Calculated properties

a single W adatom on Cu(100) with Al in a quarter of its top layer / r2SCAN+rVV10 (remark: the adatom is metastable, as it's lower once it enters or rearranges the surface; functionals disagree on its spin; the added element's arrangement is assumed) / nearest-neighbor Cu distance at the lowest-energy site: 2.50 angstrom / vertical distance above the outermost atom of the clean surface, at the minimum-energy site: 1.72 angstrom / Bader charge in the most favourable adsorption site: -0.21 e / magnitude of the adatom's Hirshfeld magnetic moment (spin only) at the lowest-energy site: 3.22 μ_B